First-principles data

We ran rVV10 on CAsF5N2OSe2 in P2_1/c, #14 and found that its bulk modulus is 18 GPa.
We ran GGA-PBEsol on Ni7LaO12 in Im-3, #204 (at the lattice parameters of LuNi7O12) and found that its density of states within about 0.4 eV of the Fermi level is 0.668 states/eV per atom, its spin polarisation near the Fermi level is -19.69 % and its largest spin moment on one atom is 0.467 μB.
We ran r²SCAN on SrCu2AsF8 in P-1 and found that its formation energy is -2.35 eV/atom.
When ordered Hg0.5Zn0.5SnSb2 in Fmm2, #42 is calculated with HSE, the calculated band gap is 0.00 eV.
We ran GGA-PBEsol on SbScO3 in R3m and found that its volume is 14.5 Å³/atom.
We ran B3LYP on PrSCl in P4/nmm, #129 (sheared by +2.4% between the [110] and [001] axes) and found that its net magnetic moment is 0.67 μB/atom.
When palladium monotelluride (PdTe) in P6_3mc, #186 is calculated with optB88-vdW (remark: doubtful), the mean Fermi velocity is 4.893 10⁵ m/s.
We ran r²SCAN on Al2MgSe4 in I-42m, #121 and found that its energy relative to the I-4 order is 19.73 meV/atom.
When WFePt6 in P4/mmm is calculated with HISS, the net magnetic moment is 0.00 μB/atom.
When Ru2ScZr2Mg in P4/mmm, #123 is calculated with v2-sregTM, the calculated band gap is 0.00 eV.
We ran r²SCAN on Ag5Ni in Cmmm, #65 and found that its density of states within about 0.2 eV of the Fermi level is 0.349 states/eV per atom.
We ran PET-OMat-S (machine-learned potential) on Pd3Rh2 in R-3m, #166 and found that its shear modulus (Hill average) is 68.55 GPa, its Young's modulus (Hill average) is 182.9 GPa, its elastic constant C11 is 302.5 GPa, its elastic constant C12 is 139.2 GPa, its elastic constant C13 is 115.2 GPa and its elastic constant C33 is 309.5 GPa.
When AuAsSe in P2_1/m, #11 (pressure: 1.5 GPa) is calculated with HSE, the calculated band gap is 0.00 eV.
We ran MACE-MPA-0 (machine-learned potential) on Co2IrAl4 in R-3m and found that its lowest optical phonon at the zone centre (negative if imaginary) is 146.3 cm⁻¹.
When ordered Ta0.5Nb0.5ZrTi2As2 in Amm2, #38 is calculated with MACE-MPA-0 (machine-learned potential), the lowest optical phonon at the zone centre (negative if imaginary) is 32.73 cm⁻¹.
When ordered In0.5Ga1.5Al2NP3 in Cm, #8 is calculated with MACE-MPA-0+D3(BJ) (machine-learned potential), the formation energy is -0.33 eV/atom.
When AlTaHf in P6_3/mmc, #194 is calculated with MACE-MPA-0 (machine-learned potential), the lowest optical phonon at the zone centre (negative if imaginary) is 47.72 cm⁻¹.
We ran GGA-PBEsol on Hf3ZrCN2 in R3m (+1.5% uniaxial strain along [11-20]) and found that its mean transverse strain is -0.381 %.
When C12H12CrO6 in R3, #146 (pressure: 1 GPa) is calculated with PET-OMAD-S+D3(BJ) (machine-learned potential) (remark: without LO-TO splitting), the highest zone-center phonon frequency is 3109 cm-1.
We ran r2SCAN+D3(BJ) on C6H8N2O2 in P2_1/c, #14 (-1.2% (001) biaxial strain) and found that its hole mass (harmonic mean over directions) is 2.770 m_e.
We ran DD-r2SCANH on ordered Sn0.25Ge0.25Si0.5O2 in Pm, #6 (at the lattice parameters of TiGeSi2O8) and found that its calculated band gap is 6.30 eV.
We ran GGA-PBEsol on IrGe in Pnma (at 6 GPa) and found that its reflectance at 589 nm is 42.88 %, its refractive index at 589 nm is 3.752, its extinction coefficient at 589 nm is 1.922, its refractive index at 193 nm is 2.448 and its extinction coefficient at 193 nm is 2.571.
When WGaP in C2 (+1.5% biaxial strain in the (001) plane) is calculated with r²SCAN, the volume is 14.7 Å³/atom.
When ZrCdN2 in I4_1/amd, #141 is calculated with HSE, the calculated smallest direct gap is 2.693 eV.